ωB97X-D3(BJ) gives the transition state of the gas-phase ligand exchange Rh(EtCp)(chd) + AlH3 → RhH(chd) + AlH2(EtCp) (singlet path, step 1 of 2; chd: 1,3-cyclohexadiene) an Al-C internuclear distance for the bond formed in going from reactants to products of 2.24 Å and a Mayer bond order of the Al–C bond formed in the reaction of 0.46.

ωB97X-D3(BJ) gives the transition state for the protolysis reaction Al(CH₃)₂Cl + CH₃CH(CH₃)OH → Al(CH₃CH(CH₃)O)(CH₃)Cl + CH₄ in the gas phase (reaction path with 2S+1 = 1) a r(Al–C) for the bond being broken of 2.11 Å, an Al–C Mayer BO (bond being broken) of 0.68, a r(H–O) for the bond being broken of 1.21 Å, a H–O Mayer BO (bond being broken) of 0.42, a forming Al–O bond length of 1.84 Å and an Al–O Mayer bond order (forming bond) of 0.69.

ωB97X-D3(BJ) gives the reactant complex of the gas-phase ligand exchange Ir(EtCp)(CO)2 + AlCl3 → IrCl(CO)2 + Al(EtCp)Cl2 (spin singlet) an Al-C internuclear distance for the bond formed in going from reactants to products of 3.15 Å and a Mayer bond order of the Al–C bond formed in the reaction of 0.07.